Calculated properties

SevenNet-0 (machine-learned potential) run on Nb2Co (P-3m1, #164), -2% biaxial strain in the (0001) plane finished: E(ε) − E(0) = 7.266 meV per atom, mean in-plane stress σ∥ (positive = tensile) = -3.713 GPa
rMS-RPBEl run on NiAg3 (I4/mmm, #139) finished: mean Fermi velocity ⟨vF⟩ = 5.359 10⁵ m/s
r2SCAN+rVV10 run on HfZrVSe6 (P312) finished: formation energy from the elements = -1.3 eV atom⁻¹
PET-OMat-S (machine-learned potential) run on Rb2Sc2Bi2Se (I4/mmm, #139) finished: volume = 36 Å³ per atom
SCAN run on NbNi5 (F-43m, #216), at 6 GPa finished: density of states within about 0.2 eV of the Fermi energy = 0.681 states/eV per atom
DFT (r2SCAN) run on ThMn12-type LaFe12 finished: volume = 14 Å³ per atom
DFT-PBEsol run on CdCr2TiO6 (R3, #146) finished: formation energy from the elements = -2.1 eV atom⁻¹
DFT (r2SCAN) run on NbWCo8 (P4/m, #83) finished: magnetization M = 1.1 μ_B/atom
hybrid DFT (HSE06) run on AgAlTiS4 (C2, #5) finished: theoretical smallest valence-to-conduction band gap at the same k-point = 2.166 eV
DFT-PBEsol run on MAX-phase Mo2GaC, +0.75% uniaxial strain along [11-20] finished: volume = 13 Å³ per atom
DFT-PBEsol run on Hf2Pt2Co2ZnGa (P-4m2, #115) finished: volume = 15 Å³ per atom
PET-MAD-S 1.6 (machine-learned potential) run on sodium tetraselenophosphate (Pmn2_1, #31) finished: volume = 30 Å³ per atom
PBEsol+SOC run on FeCo2Ni (P4/mmm), on the lattice of WCo2Ni finished: density of states within about 0.2 eV of the Fermi energy = 0.981 states/eV per atom, largest local magnetic moment (spin contribution) = 2.670 Bohr magnetons, magnitude of the largest atomic orbital magnetic moment = 0.082 Bohr magnetons
MACE-MPA-0 (machine-learned potential) run on Hf2FePb (Cmcm, #63) finished: volume = 20 Å³ per atom
PET-OMat-S (machine-learned potential) run on Fe3PtNi4 (C2/m, #12) finished: Voigt–Reuss–Hill shear modulus = 80.95 GPa, E_VRH = 209.1 GPa, Poisson's ratio (Voigt–Reuss–Hill average) = 0.292, longitudinal wave speed cL in a polycrystal = 5.121 km/s, speed of sound (shear waves, polycrystal) = 2.778 km/s, ΘD (elastic) = 405.1 K
DFT-PBEsol run on PbCd2S3 (P3m1) finished: formation energy from the elements = -0.5 eV atom⁻¹
DFT-PBEsol run on L12 TiCo3 (Pm-3m, #221) finished: mass density = 8.315 g cm⁻³
rVV10 run on C5H7N3O3 (P2_1/c, #14) (remark: without LO-TO splitting) finished: top zone-centre optical mode = 3146 cm⁻¹
DFT (r2SCAN) run on Lu2SSe2 (C2/m, #12), C2/m order finished: directionally averaged hole effective mass (harmonic mean) = 0.397 m_e, energy relative to the Immm ordering = -17.43 meV per atom
DFT (r2SCAN) run on Zr3Bi2Sb (Cmcm, #63) finished: maximum distance from Bi to its first-shell neighbors = 3.354 Å
BEEF-vdW run on tantalum disulfide (R-3m, #166), -1% uniaxial strain along [11-20] finished: density of states within about 0.2 eV of the Fermi energy = 0.520 states/eV per atom, mean Fermi velocity ⟨vF⟩ = 5.006 10⁵ m/s, E(ε) − E(0) = 0.966 meV per atom, uniaxial stress (tension positive) = -1.424 GPa
B3LYP run on SiGe (P-4m2), +0.5% biaxial strain in the (100) plane finished: energy at which optical absorption first reaches 10 per micrometre = 3.199 eV, 589 nm reflectivity = 32.20 %, refractive index at 589 nm = 3.623, extinction coefficient k at 589 nm = 0.028, refractive index at 193 nm = 1.793, extinction coefficient k at 193 nm = 3.330
rMS-RPBEl run on WVS2Se2 (P-6m2, #187) finished: density of states within about 0.2 eV of the Fermi energy = 0.277 states/eV per atom, electron spin polarization in an energy window around EF = -51.00 %, largest local magnetic moment (spin contribution) = 0.971 Bohr magnetons
HSE06+D3 run on hexabromodisilane (R-3, #148), on the lattice of SiI3 finished: bulk modulus B0 = 1 GPa